compound & symmetry & system & theory & polycrystalline longitudinal sound velocity [km/s] & isotropic aggregate VS [km/s] & θD from the mean sound velocity [K] & measured \\
\hline
antifluorite Mg2Ge & Fm-3m & on the lattice of Mg2Si & PBEsol & 6.035 & 3.749 & 445.4 & unstrained Mg2Ge (Fm-3m): Debye temperature = 492 K (single crystal, from elastic constants) \\